{"compound": "amorphous gallium zinc oxide with an atomic Ga:Zn ratio of 1:5", "system": "O atom (bonded to 3 Ga at 1.87 to 1.92 Å), quenched sample no. 7, free of defects", "method": "DFT-r2SCAN", "remark": "such values missed their lab check; a learned potential made the glass", "quadrupole coupling C_Q of ¹⁷O [MHz]": 4.42, "field-gradient asymmetry η": 0.44}
{"compound": "amorphous indium zinc oxide with an atomic In:Zn ratio of 1:2", "system": "O atom (bonded to 2 In and 2 Zn; 3.95 Å from the defect) at interstitial H (charge -1; as H on metal; nearest metals Zn at 1.8 Å, In at 1.9 Å, In at 2.3 Å, Zn at 2.8 Å and Zn at 3.2 Å)", "method": "DFT-r2SCAN", "remark": "such values missed their lab check; a learned potential made the glass; usually not the lowest form at this charge; includes a lasting rearrangement of the glass; the sign means little, as η is near 1", "quadrupole coupling C_Q of ¹⁷O [MHz]": 1.92, "field-gradient asymmetry η": 0.92}